With r²SCAN + transition-state theory, we obtain for an interstitial N$_2$ molecule in amorphous In-Ga-Zn oxide (In:Ga:Zn = 2:1:2) (mean over sites beside voids) (remark: a learned potential made the glass; not checked against measurements; a lower hop is often missed; one hop doesn't show how mobile it is) a log10 rate of the lowest-barrier N$_2$ diffusion hop, in s⁻¹, charge state 0, T = 100 °C of -3.5, a log10 rate of the lowest-barrier N$_2$ diffusion hop, in s⁻¹, charge state 0, T = 250 °C of 1.0 and a log10 rate of the lowest-barrier N$_2$ diffusion hop, in s⁻¹, charge state 0, T = 400 °C of 3.4.

With HSE06 + transition-state theory with r²SCAN prefactors, we obtain for interstitial F in amorphous In-Ga-Zn oxide (In:Ga:Zn = 3:1:1) (mean over sites) (remark: a learned potential made the glass; not checked against measurements; a lower hop is often missed; one hop doesn't show how mobile it is) a lg of the lowest-barrier F migration-hop rate in s⁻¹, charge -1, at 100 °C of 1.0, a lg of the lowest-barrier F migration-hop rate in s⁻¹, charge -1, at 250 °C of 4.5 and a lg of the lowest-barrier F migration-hop rate in s⁻¹, charge -1, at 400 °C of 6.3.

Calculations on chlorine substituting for oxygen in amorphous indium gallium zinc oxide (In:Ga:Zn = 4:2:3) (averaged over sites) with DD-PBE0 + transition-state theory with r²SCAN prefactors (remark: a learned potential made the glass; not checked against measurements; a lower hop is often missed; one hop doesn't show how mobile it is) yield a lg of the lowest-barrier Cl migration-hop rate in s⁻¹, charge +1, at 100 °C of -8.5, a lg of the lowest-barrier Cl migration-hop rate in s⁻¹, charge +1, at 250 °C of -2.5 and a lg of the lowest-barrier Cl migration-hop rate in s⁻¹, charge +1, at 400 °C of 0.8.